Simulation summary

tetragonal rutile tin dioxide, interstitial As (As(i)), dopant-favourable growth limit, μ_As − μ_As(elemental) = 0 eV
functional: r2SCAN with HSE06 band edges + a hydrogenic model with r2SCAN's band mass
remark: a lower state may be missing; not checked against measurements
formation energy with Fermi level at valence band top (charge +2): -0.16 eV
formation energy with Fermi level at valence band top (charge +1): 2.59 eV
formation energy with Fermi level at valence band top (charge 0): 5.42 eV

2H-MoS2 [P63/mmc], Ir on Mo's site, in the growth that favours it most, with chemical potentials relative to the elements of -0.39 eV for Ir and -1.77 eV for Mo
functional: r2SCAN+rVV10 with HSE06 band edges
remark: not checked against measurements
formation energy with Fermi level at valence band top (charge +1): 2.40 eV
formation energy with Fermi level at valence band top (charge 0): 3.00 eV
formation energy with Fermi level at valence band top (charge -1): 3.86 eV
formation energy with Fermi level at valence band top (charge -2): 5.36 eV
formation energy with Fermi level in mid gap: 3.00 eV